First-principles data

Task: estimate the r2SCAN meta-GGA result for the (10-13) facet of Sc-Zr-Tc compound ScZrTc<sub>4</sub> (P6<sub>3</sub>mc).
Answer: surface energy 2.53 J/m²

Task: estimate the r2SCAN meta-GGA result for the (11-23) surface of Li2Hg (P6222).
Answer: surface energy 0.64 J/m²

Q: What does r2SCAN meta-GGA give for the (0001) facet of lithium titanium sulfide LiTi<sub>3</sub>S<sub>4</sub> (P-3m1)?
A: The surface energy is 0.72 J/m².

Task: estimate the r2SCAN meta-GGA result for the (11-20) surface of Na11AgAl4F24 (R3).
Answer: surface energy 0.59 J/m²

Q: What does r²SCAN+rVV10 give for the (10-1) surface of Cu2In2Te3I2 (C2)?
A: The surface energy is 0.21 J/m².

Q: What does r2SCAN meta-GGA give for a (0001)-oriented Cu<sub>7</sub>S<sub>3</sub>Cl<sub>4</sub> surface (P3m1)?
A: The surface energy is 0.03 J/m².

Task: estimate the r2SCAN meta-GGA result for a (20-21)-oriented LiCaPO<sub>4</sub> surface (P6<sub>3</sub>) (remark: perhaps lowered by a distortion).
Answer: surface energy 1.00 J/m²

Task: estimate the r2SCAN meta-GGA result for a (001)-oriented Y<sub>2</sub>Sc<sub>2</sub>Te<sub>3</sub>Se<sub>2</sub>S<sub>2</sub> surface (P2/m).
Answer: surface energy 0.31 J/m²

Q: What does r2SCAN meta-GGA give for the (100) surface of RuIr2ZnGa2SnGe (Pnn2)?
A: The surface energy is 1.76 J/m².

Task: estimate the r²SCAN+rVV10 result for the (103) surface of defect chalcopyrite ZnGa2Te4 (I-4).
Answer: surface energy 0.53 J/m²

Task: estimate the r2SCAN meta-GGA result for the (111) facet of Rh-Ga compound RhGa<sub>3</sub> (P4<sub>2</sub>/mnm).
Answer: surface energy 0.91 J/m²

Q: What does r2SCAN meta-GGA give for the (0001) facet of strontium nickel germanide Sr<sub>2</sub>Ni<sub>5</sub>Ge<sub>3</sub> (R-3m) (different surface termination, without spin polarization)?
A: The surface energy is 1.12 J/m².

Q: What does r2SCAN meta-GGA give for the (10-11) surface of IrGaSi6 (R-3)?
A: The surface energy is 1.32 J/m².

Task: estimate the r2SCAN meta-GGA result for a (20-21)-oriented Ta<sub>2</sub>CP surface (P6<sub>3</sub>/mmc).
Answer: surface energy 2.15 J/m²

Task: estimate the r2SCAN meta-GGA result for the (100) facet of Ba-Ag compound BaAg<sub>8</sub> (Cmcm).
Answer: surface energy 0.79 J/m²

Task: estimate the r2SCAN meta-GGA result for a (111)-oriented Si<sub>2</sub>(CN<sub>2</sub>)N<sub>2</sub> surface (Aea2) (remark: may be polar).
Answer: surface energy 1.72 J/m²

Task: estimate the r²SCAN+rVV10 result for a (103)-oriented Ag<sub>2</sub>CuAsSe<sub>4</sub> surface (I-4).
Answer: surface energy 0.47 J/m²

Q: What does r²SCAN+rVV10 give for the (101̄) facet of monoclinic Cs2 S1 Se1 Te1 (Cc)?
A: The surface energy is 0.32 J/m².

Task: estimate the r²SCAN+D4 result for the (20-23) surface of α-Zr (P63/mmc).
Answer: surface energy 1.87 J/m²
When Zr (α (hcp), P63/mmc) is measured, the mean surface energy is 1.9 J/m².

Task: estimate the r2SCAN meta-GGA result for the (103) facet of lithium nickel titanium oxide Li<sub>2</sub>Ni<sub>5</sub>TiO<sub>8</sub> (Immm).
Answer: surface energy 1.63 J/m²

Q: What does r2SCAN meta-GGA give for the (101) surface of Cu2AuGa8 (P4/mmm)?
A: The surface energy is 0.80 J/m².

Q: What does r2SCAN meta-GGA give for the (111) facet of rubidium tin oxide Rb<sub>2</sub>Sn<sub>2</sub>O<sub>3</sub> (P4<sub>2</sub>/nnm) (remark: perhaps lowered by a distortion)?
A: The surface energy is 0.47 J/m².

Task: estimate the r²SCAN+rVV10 result for the (11-23) facet of potassium aluminum tin phosphide KAl<sub>3</sub>SnP<sub>4</sub> (P3m1) (remark: may be polar).
Answer: surface energy 0.96 J/m²

Task: estimate the r²SCAN+rVV10 result for the (111) facet of indium bromide In<sub>3</sub>Br<sub>4</sub> (Pm-3m) (remark: perhaps lowered by a distortion).
Answer: surface energy 0.13 J/m²